Simulation summary

Within HSE06, a (100)-oriented surface of monoclinic Sn$_3$Ge$_4$ (space group C2/m) (14.1 Å film, hydrogen-capped) is found to have a theoretical energy band gap of 0.49 eV.

Within SCAN, P substituting for N in CuNO3 (space group R-3c) (1 in 8) (remark: doubtful: it includes the strain energy of another functional's geometry) is found to have an energy of substitution of -5.66 eV.

HfZr2TiN4 (space group P-6m2) was studied in r2SCAN, where its lattice parameter a equals 3.117 Å and its lattice parameter c equals 10.77 Å.

Cobalt-site nickel (Ni$_{Co}$) in orthorhombic BaCoGa$_4$ (space group Pmma) (1 in 4) was studied in MACE-MPA-0 (machine-learned potential), where its energy of substitution equals -0.23 eV.

A (110)-oriented surface of CsCl-type VTc (6.3 Å film) was studied in MACE-MPA-0 (machine-learned potential), where its surface energy per unit area equals 2.80 J m⁻².

An isolated sheet of orthorhombic ZrSnS$_3$Se (space group Pmn2$_1$) (2 layers) was studied in r²SCAN+D3(BJ)-ATM (remark: doubtful), where its ionization potential equals 6.64 eV.

A neutral Bi vacancy (10-fold site) in YRh2Bi2 (space group Pmmn) (30-atom cell) was studied in r2SCAN, where its DOS within ~0.4 eV of E$_F$ equals 0.552 states/eV per atom.

Within LDA, a (11$\bar{2}$0)-oriented surface of hexagonal ScAuIn (space group P$\bar{6}$m2) (4.7 Å film) is found to have a work function Φ of 4.07 eV.

tetragonal YTi$_2$S$_4$I (space group P4/mmm) was studied in PBEsol, where its C33 equals 86.49 GPa, its C44 equals 14.92 GPa, its VRH Poisson's ratio equals 0.292, its polycrystalline P-wave velocity equals 5.318 km s⁻¹, its transverse sound velocity v$_t$ of the polycrystalline aggregate equals 2.885 km s⁻¹ and its elastic Debye temperature θ$_D$ equals 329.9 K.

Hf substituting for Nb in MgNb2Ir2 (space group P4/mbm) (1 in 12) was studied in HISS, where its DOS within ~0.4 eV of E$_F$ equals 0.338 states/eV per atom.

monoclinic Si$_2$Ge$_3$C$_3$ (space group Cm) was studied in PBEsol, where its K$_0$ equals 152 GPa.

Within r²SCAN+SOC, In substituting for Mg in MgYCuP2 (space group P3m1) (1 in 9) (remark: doubtful: it includes the strain energy of another functional's geometry) is found to have an energy of substitution of 1.81 eV.